First-principles data

Q: What does SOGGA give for orthorhombic Zn2La2SiGe in C222_1, orthorhombic?
A: The formation energy per atom is -0.67 eV per atom.

Q: What does SevenNet-l3i5 (machine-learned potential) give for LiLaSn2 in Cmcm?
A: The formation energy per atom is -0.64 eV per atom.

Task: estimate the DFT-PBEsol result for monoclinic Sc3LaAs4Te4 in Pm, monoclinic.
Answer: formation energy per atom -1.09 eV per atom

Q: What does DFT-PBEsol give for monoclinic Zn2HgCdTe4 in Cm, monoclinic?
A: The formation energy per atom is -0.31 eV per atom.

Task: estimate the DFT-r2SCAN result for monoclinic Nb8BC3 in C2/m, monoclinic.
Answer: formation energy per atom -0.55 eV per atom

Q: What does SevenNet-l3i5+D3(BJ) (machine-learned potential) give for cubic PtSrBa in F-43m, cubic?
A: The formation energy per atom is -0.60 eV per atom.

Task: estimate the DFT-r2SCAN result for Co5Pt6Cu in Cmmm.
Answer: formation energy per atom -0.15 eV per atom

Q: What does PET-OMat-S (machine-learned potential) give for triclinic Ni10NbTa in P-1, triclinic?
A: The formation energy per atom is -0.20 eV per atom.

Task: estimate the rVV10 result for monoclinic Ti2ZrHfS8 in C2/m, monoclinic.
Answer: formation energy per atom -1.55 eV per atom

Q: What does DFT-HSE06 give for monoclinic Zn5AuPdMg in C2/m, monoclinic?
A: The formation energy per atom is -0.31 eV per atom.

Task: estimate the GAM result for Al3InNPAs2 in Pmm2.
Answer: formation energy per atom 0.13 eV per atom

Task: estimate the DFT-HSE06 result for tetragonal Zn5SeTe4 in I-4m2, tetragonal.
Answer: formation energy per atom -0.66 eV per atom

Q: What does DFT-HSE06 give for monoclinic Mn2SrF6 in C2/m, monoclinic (remark: not the ground state)?
A: The formation energy per atom is -3.28 eV per atom.

Q: What does DFT-HSE06 give for rock-salt indium monoarsenide (remark: doubtful: it includes the strain energy of another functional's geometry)?
A: The formation energy per atom is -0.09 eV per atom.
In the lab, InAs (F-43m) shows a formation enthalpy of -58.6 kJ/mol (298 K).

Task: estimate the SevenNet-0 (machine-learned potential) result for HfTiIr2Ni4Ge4 in I4mm.
Answer: formation energy per atom -0.49 eV per atom

Q: What does AM05 give for triclinic SnLiRbBr3Cl3 in P1, triclinic?
A: The formation energy per atom is -1.34 eV per atom.